DFT results

HSEsol predicts that a (010) slab of ordered Hf0.5Ti0.5O2 [Pc] (14.8 Å film) has a calculated lowest direct band-gap energy E_dir of 4.622 eV. DFT (LDA) gives a (100) slab of In3P2Sb [I-4m2] (6.5 Å film) (remark: doubtful: it includes the strain energy of another functional's geometry) an E_surf of 0.69 J m⁻². PET-OMat-S+D3(BJ) (machine-learned potential) gives a (110) slab of chalcopyrite MgSiN2 [I-42d] (4.9 Å film) an E_surf of 2.50 J m⁻². DFT (PBEsol) predicts that the (100) surface of In2TeS [Pmn21] (4.2 Å film) has a mean nearest-neighbour distance of 2.653 Å, a separation of the film's two opposite outermost atomic planes of 3.571 Å and a minimum distance between any two atoms of 2.487 Å. DFT (PBEsol) predicts that PdPtSTe [Pmm2] has a lattice parameter along the a axis of 3.694 Å, a b lattice parameter of 3.703 Å and a length of lattice vector c of 6.447 Å. DFT (PBE) gives Se substituting for P (site 2 of 2) in Ti2P [P31m] (1 in 9) (remark: doubtful: it includes the strain energy of another functional's geometry) a substitution energy E_sub of 1.01 eV. DFT (r2SCAN) gives the (11-20) surface of Pb2SnSe3 [P-3m1] (8.6 Å film) a mean nearest-neighbour distance of 2.808 Å, a separation of the film's two opposite outermost atomic planes of 6.624 Å and a minimum distance between any two atoms of 2.743 Å. DFT (LDA) gives LaYTe6 [Amm2] a ΔHf of -1.04 eV per atom.